| Compound | Space group | Functional | Density [g/cm3] | E_coh [eV/atom] | Electronic density of states at the Fermi level N(EF) [per eV per atom] |
|---|---|---|---|---|---|
| Li5Ni8Cu3Bi8 | R-3m, #166 | r2SCAN+rVV10 | 9.35 | 3.41 | 0.45 |